Calculated properties

the reaction Ru(acac)3* → Ru(CH3C(O)CHC(CH2)O)(acac)2* + H* on Ru(0001) precovered with 7.5 H per nm² (1.59 nm² cell, acac: acetylacetonate) was studied in harmonic transition-state theory on r²SCAN+rVV10//rev-vdW-DF2 (remark: the same calculation in rev-vdW-DF2 missed its lab check on clean surfaces' barriers; may be too fast, as any rise to the separated fragments isn't counted), where its log10 of the forward rate constant in s⁻¹ at 200 °C equals 13.0, its log10 of the forward rate constant in s⁻¹ at 300 °C equals 13.1 and its log10 of the forward rate constant in s⁻¹ at 400 °C equals 13.1.